{"formula": "Ti2AlC (titanium aluminum carbide)", "sg": "P6_3/mmc", "case": "Nb_Al", "xc": "r2SCAN", "partial charge on niobium from Bader analysis [e]": -0.70, "μ(Nb) [Bohr magnetons]": 0, "V_rel [Å^3]": -0.5, "closest Nb-Ti contact [angstrom]": 2.76, "closest Nb-Al contact [angstrom]": 2.93}
{"formula": "an extra Nb atom in amorphous Si3N4", "case": "charge 0, mean over cells", "xc": "r2SCAN", "remark": "a learned potential made the glass; an electronic state is unsure; the guest binds to a flaw of the glass in some cells", "Bader atomic charge of Nb at the migration starting point [e]": 1.48, "total magnetic moment in the initial state of migration [Bohr magnetons]": 2, "distance between Nb and the closest neighboring atom in the initial configuration for migration [angstrom]": 2.17, "glass strain energy at the initial minimum of the migration path [eV]": 4.71}
{"formula": "Nb dissolved interstitially in a-SiCN:H with 39% H", "case": "for q = 0, averaged over cells with only the lowest-energy site of each counted", "xc": "r2SCAN", "remark": "the glass is a bond-switching model", "Bader partial charge of niobium [e]": 1.74, "M_tot [Bohr magnetons]": 1}
{"formula": "2H-WSe2", "case": "Nb_W-N_Se pair, 2H polytype, at the measured lattice, charge 0, atom: Nb with 1 N at 2.02 Å and 5 Se at 2.58 to 2.62 Å, part of the defect", "xc": "r2SCAN", "ground-state Bader charge of Nb [e]": 1.60}
{"formula": "Mo3Al", "sg": "Pm-3n", "case": "Nb on Al's site", "xc": "r2SCAN", "partial charge on niobium from Bader analysis [e]": 0.65, "μ(Nb) [Bohr magnetons]": 0, "V_rel [Å^3]": 6.0, "closest Nb-Mo contact [angstrom]": 2.80}
{"formula": "m-HfO2", "case": "v_Hf-Nb_Hf pair, charge -3, atom: Nb with 7 O at 1.81 to 2.40 Å, part of the defect", "xc": "r2SCAN", "ground-state Bader charge of Nb [e]": 2.78}
{"formula": "one Nb atom on free-standing monolayer 1T-PtSe2 with one Pt vacancy", "case": "where it lands from above", "xc": "r2SCAN+rVV10", "Bader partial charge of niobium [e]": 1.26, "Hirshfeld spin population of Nb, N↑ − N↓ [Bohr magnetons]": 1.56, "M_tot [Bohr magnetons]": 1, "shortest Nb–Se distance d_min [angstrom]": 2.46, "shortest Nb–Pt distance d_min [angstrom]": 2.65}